DFT results

crystal & system & method & remark & result \\
\hline
non-crystalline In–Ga–Zn oxide with [In]:[Ga]:[Zn] = 5:1:6 & metal with a share of the trapped electrons at interstitial H (charge -1; with two electrons trapped on metals) & HSE06 on r2SCAN geometries & such values missed their lab check, which had only other elements; a learned potential made the glass; most sites may ionize in a larger cell; some sites aren't minima in HSE06; most sites include a lasting rearrangement of the glass; most sites are probably less stable than at charge +1 & site-averaged magnitude of C_Q for ¹¹⁵In (34 sites with In in that position) 310 MHz; magnitude of the ¹¹⁵In NQCC C_Q, lowest of 34 In-occupied sites 88 MHz; upper end of the range of ¹¹⁵In C_Q magnitudes at 34 indium sites 555 MHz; 1σ spread in the magnitude of C_Q(¹¹⁵In) across 34 In sites 91 MHz; absolute value of C_Q(¹¹⁵In), averaged over the 13 sites with 3-fold oxygen coordination 320 MHz; absolute value of C_Q(¹¹⁵In), averaged over the 15 sites with 4-fold oxygen coordination 308 MHz \\
InGaZnO$_{4}$ in the amorphous state & metal atom (of those within 4 Å) whose 1s level changes most at interstitial H (charge +1) & r2SCAN meta-GGA & such values missed their lab check, which had only other elements; a learned potential made the glass; some sites include a lasting rearrangement of the glass & site-averaged magnitude of C_Q for ¹¹⁵In (13 sites with In in that position) 226 MHz; magnitude of the ¹¹⁵In NQCC C_Q, lowest of 13 In-occupied sites 53 MHz; upper end of the range of ¹¹⁵In C_Q magnitudes at 13 indium sites 338 MHz; 1σ spread in the magnitude of C_Q(¹¹⁵In) across 13 In sites 73 MHz; absolute value of C_Q(¹¹⁵In), averaged over the 6 sites with 6-fold oxygen coordination 200 MHz \\